First-principles data

According to optB86b-vdW, a neutral V(Se) center (site 1 of 3) in TiPtSe₃Te (No. 156) (24-atom cell, from the pure elements) (remark: doubtful: it includes the strain energy of another functional's geometry) has a formation energy of 2.6 eV.
At the LDA level, a neutral V(Te) center (next to 2 Cd and 2 Zn) in Cd₃ZnSe₂Te₂ (No. 25) (32-atom cell, from the pure elements) (remark: doubtful: it includes the strain energy of another functional's geometry) shows a formation energy of 2.9 eV.